Simulation summary

| Compound | Theory | Valence offset (film less substrate) [eV] | Conduction offset (film less substrate) [eV] |
|---|---|---|---|
| cubic GeTe(100) grown on SrS(100) | r2SCAN+rVV10 with HSE06 band edges | 2.03 | -1.10 |
| As₂Te₃(201) grown on ZnTe(110) | r2SCAN+rVV10 with HSE06 band edges | 0.0497 | -1.32 |